gallium mononitride (GaN), vacancy-manganese pair (v<sub>Ga</sub>–Mn<sub>Ga</sub>), charge -2, spin 3/2, about Cs symmetry / r2SCAN on HSE06 geometries (remark: may be spin-contaminated) / total net spin on gallium atoms: 0.12 electrons / total net spin on manganese atoms: 3.00 electrons / total net spin on nitrogen atoms: -0.12 electrons
amorphous In-Ga-Zn-O (In:Ga:Zn = 1:4:1), O atom (of a hydroxyl; neighbours Ga at 1.93 Å (which has 5 O), In at 2.30 Å (6 O); H at 0.967 Å; 0.97 Å from the defect) at interstitial H (charge +1; as a hydroxyl; nearest metals Ga at 2.4 Å, In at 2.8 Å, Ga at 2.8 Å, Ga at 3.0 Å and In at 3.1 Å), 1 eV broadening, energy scale calibrated to ZnO's measured peak / LAK with a full core hole on r2SCAN geometries (remark: such values missed their lab check; a learned potential made the glass) / oxygen K-edge XAS onset (0.25 Mb cross-section threshold): 533.41 eV / centroid energy of the O K-edge absorption spectrum between 528 and 548 eV: 539.11 eV / oxygen K-edge absorption peak energy (1st of 3 peaks): 535.1 eV / energy position of oxygen K-edge XANES peak 2 of 3: 538.7 eV / O K-edge XAS peak energy E<sub>peak</sub> (3rd of 3): 546.2 eV
hydroxylated rutile SnO<sub>2</sub>(110) with 4.7 terminal and 4.7 bridging OH per nm², surface O atom (bonded to 2 Sn, and to Ga of the adsorbate; 0.7 Å below the adsorbate-free surface's top heavy atom) beside the adsorbed product of the step O-GaMe2* + H2O → O-GaMe(OH)* + CH4 (earlier: GaMe3 binds at O-H and loses Me as CH4), coverage 0.78 per nm² / HSE06 ΔSCF on r2SCAN+rVV10 geometries (remark: its lab check passed, but had no case like this; the product may have lower forms) / E<sub>B</sub>(O 1s) (adsorbate-free surface E<sub>vac</sub> = 0, calibrated to one experimental line): 536.21 eV / O 1s core-level shift with respect to the substrate line: 0.18 eV
magnesium monoxide (MgO), gallium-fluorine pair (Ga<sub>Mg</sub>–F<sub>O</sub>), charge +1, spin 1/2, about C4v symmetry, nucleus: Mg with 1 F at 1.95 Å and 5 O at 1.99 to 2.10 Å, 4.49 Å from the atom with the most spin / PBEsol on HSE06 geometries (remark: this charge is never the stable one) / ²⁵Mg nuclear quadrupole coupling constant: -2.82 MHz / spin density integrated over the atom's Voronoi cell: 0.004 electrons
clean a-Al<sub>2</sub>O<sub>3</sub> slab, surface Al atom (bonded to 2 O, and to F and C of the adsorbate; 0.1 Å above the adsorbate-free surface's top heavy atom) beside reacted CF2 (split into CF (on Al and O) and F (on Al)), coverage 0.90 per nm² / HSE06 ΔSCF on r2SCAN+rVV10 geometries (remark: its lab check passed, but had no case like this; one small patch, and a learned potential made the glass; its calibration, in a metal, may not carry over; other products may be lower) / E<sub>B</sub>(Al 2p3/2) (adsorbate-free surface E<sub>vac</sub> = 0, calibrated to one experimental line): 79.49 eV
molybdenum monophosphide (MoP) in P-6m2, No. 187, free-standing 3.02 nm thick (0001) film, 19 atomic layers, both faces Mo-terminated, with 5.5 H atoms/nm² adsorbed in an ordered layer on the top face, 300 K, current along [1-100] / PBEsol + non-self-consistent spin-orbit coupling on rescaled r2SCAN geometries (remark: not checked against measurements) / ballistic Landauer conductance per width: 22.2 G₀/nm / Sharvin conductance per unit area: 0.573 ×10¹⁵ S/m² / specific ballistic conductance (G/A) divided by its bulk value: 0.925 / conductivity ratio σ/σ<sub>bulk</sub> assuming equal, constant relaxation times: 0.620 / ballistic conductance normalised by that of the bare film for the same transport direction: 0.922
platinum (Pt) in Fm-3m, No. 225, iodine interstitial defect (I<sub>i</sub>), another low site, I next to 6 Pt, 1.97 Å from the nearest ideal Pt site / r2SCAN+rVV10 on rescaled r2SCAN geometries (remark: not checked against measurements; run without spin, though r2SCAN would give the crystal moments; the small cell strains the interstitial, raising its energy) / relative energy above the r2SCAN lowest-energy site, where I has 9 Pt nearest neighbors and host Pt atoms are relaxed off their lattice sites, no ZPE: -0.01 eV
Br adsorbed on clean Ir(100), coverage 3.4 nm⁻², reaction 1/2 Br2(g) → Br(surface), 1.18 nm² cell / rev-vdW-DF2//r2SCAN+rVV10 (remark: r2SCAN+rVV10 missed its lab check) / mean energy of reaction for building up this coverage from zero: -2.01 eV / coverage-averaged reaction energy, 0.9 nm⁻² → this coverage: -2.00 eV